Computed values

ZrPd7As2 (001) surface (I4/mmm) by BEEF-vdW, on RPBE's structures -> BEEF-vdW hydrogen adsorption energy E_ads 0.03 eV, BEEF-vdW-computed energy of adsorption for CO -0.91 eV, difference in adsorption energies (H minus CO) at the BEEF-vdW level 0.95 eV
Zr3B4 (001) surface (Immm) by BEEF-vdW, on RPBE's structures -> BEEF-vdW hydrogen adsorption energy E_ads -0.72 eV, BEEF-vdW-computed energy of adsorption for OH -2.06 eV, difference in adsorption energies (H minus OH) at the BEEF-vdW level 1.34 eV
C49-TiSi2 (010) surface by BEEF-vdW, on RPBE's structures -> BEEF-vdW hydrogen adsorption energy E_ads -0.16 eV, BEEF-vdW-computed energy of adsorption for OH -0.93 eV, difference in adsorption energies (H minus OH) at the BEEF-vdW level 0.77 eV
TbNiP2 (I-4m2), (103) surface by BEEF-vdW, on RPBE's structures -> BEEF-vdW hydrogen adsorption energy E_ads -0.32 eV, BEEF-vdW sulfur adsorption energy E_ads -1.61 eV, BEEF-vdW adsorption energy of H relative to that of S 1.29 eV
AlB2-type NbB2 (10-11) surface by BEEF-vdW, on RPBE's structures -> BEEF-vdW hydrogen adsorption energy E_ads -0.22 eV
Ba3BiO (110) surface (Pm-3m) by BEEF-vdW, on RPBE's structures -> BEEF-vdW hydrogen adsorption energy E_ads -0.88 eV
Heusler Co2FeSi (110) surface by BEEF-vdW, on RPBE's structures -> BEEF-vdW hydrogen adsorption energy E_ads -0.51 eV, BEEF-vdW sulfur adsorption energy E_ads -2.17 eV, BEEF-vdW adsorption energy of H relative to that of S 1.66 eV
Na2Ag4In3 (0001) surface (P-3m1) by BEEF-vdW, on RPBE's structures (remark: relaxed again into space group C2/m, with a volume 11% larger than its try's) -> BEEF-vdW hydrogen adsorption energy E_ads 0.26 eV, BEEF-vdW chlorine adsorption energy E_ads -1.92 eV, BEEF-vdW adsorption energy of H relative to that of Cl 2.18 eV
ZrPt8 (301) surface (I4/mmm) by BEEF-vdW, on RPBE's structures -> BEEF-vdW hydrogen adsorption energy E_ads -0.33 eV, BEEF-vdW sulfur adsorption energy E_ads -1.74 eV, BEEF-vdW adsorption energy of H relative to that of S 1.41 eV
Ni3Al7 (111) surface (Im-3m) by BEEF-vdW, on RPBE's structures -> BEEF-vdW hydrogen adsorption energy E_ads -0.33 eV, BEEF-vdW-computed energy of adsorption for CO -1.48 eV, difference in adsorption energies (H minus CO) at the BEEF-vdW level 1.16 eV
nisbite (NiSb2), (101)-oriented surface by BEEF-vdW, on RPBE's structures -> BEEF-vdW hydrogen adsorption energy E_ads 0.47 eV, BEEF-vdW sulfur adsorption energy E_ads 0.04 eV, BEEF-vdW adsorption energy of H relative to that of S 0.43 eV
Y4HfN5 (001) surface (I4) by BEEF-vdW, on RPBE's structures -> BEEF-vdW hydrogen adsorption energy E_ads -0.06 eV
AlB2-type MgB2 (P6/mmm), (10-11) surface by BEEF-vdW, on RPBE's structures -> BEEF-vdW hydrogen adsorption energy E_ads -1.18 eV
Co2ZnGe (110) surface (Fm-3m) by BEEF-vdW, on RPBE's structures -> BEEF-vdW hydrogen adsorption energy E_ads -0.46 eV, BEEF-vdW-computed energy of adsorption for CO -1.66 eV, difference in adsorption energies (H minus CO) at the BEEF-vdW level 1.20 eV
ZrTiMo (011) surface (Imma) by BEEF-vdW, on RPBE's structures -> BEEF-vdW hydrogen adsorption energy E_ads -0.96 eV
Cu8Sn (301) surface (I4/mmm), slab: large by BEEF-vdW, on RPBE's structures (remark: relaxed again to a volume 8% larger than its try's) -> BEEF-vdW hydrogen adsorption energy E_ads -0.06 eV